HSE06 run on SiO2 on Si(001) under 1.5% biaxial tension, Si atom (bonded to 4 Si at 2.36 to 2.37 Å; 8.7 Å into the Si from the interface) in a stack (remark: one small model of the interface) finished: ground-state intrinsic atomic orbital charge q_IAO of Si = 0.00 e